First-principles data

a Hg3 Sr1(10-10) slab (P63/mmc, No. 194) (outermost layer Sr, subsurface Hg) was studied in r2SCAN, where its outer atoms move out from slab middle (Sr) equals -0.29 Å.

Within r²SCAN+rVV10, a Bi2 S2 Se1(101) slab (Immm, No. 71) (outermost layer Bi, subsurface S) is found to have an outer atoms move out from slab middle (Bi) of -0.25 Å.

Within r2SCAN, a Ge1 Sc4 Se3(101) slab (I4/mmm, No. 139) (outermost layer a half layer of ScSe, subsurface ScSe and ScGe) is found to have an outer atoms move out from slab middle (Sc) of -0.30 Å and an outer atoms move out from slab middle (Se) of 0.13 Å.

The (20-1) surface of BiO2 (C2/c) (ending in half a plane of Bi over 2 O) was studied in r2SCAN, where its outer atoms move out from slab middle (Bi) equals -0.16 Å.

Within r2SCAN, a Heusler Pd2HfIn(111) slab (outermost layer a half layer of In, subsurface Pd) is found to have an outer atoms move out from slab middle (In) of -0.13 Å.

a Mg1 Pt2 Zr1(100) slab (Fm-3m, No. 225) (outermost layer a half layer of Pt, subsurface MgZr) was studied in r2SCAN, where its outer atoms move out from slab middle (Pt) equals -0.22 Å.

The (10-11) surface of Ca5P3H (P63/mcm) (ending in half a plane of Ca2H over P) was studied in r2SCAN, where its outer atoms move out from slab middle (H) equals -0.36 Å and its outer atoms move out from slab middle (Ca) equals -0.51 Å.

a Co1 Fe1(110) slab (Fd-3m, No. 227) (outermost layer Co1 Fe1, subsurface Co1 Fe1) was studied in r2SCAN, where its outer atoms move out from slab middle (Fe) equals 0.04 Å and its outer atoms move out from slab middle (Co) equals -0.09 Å.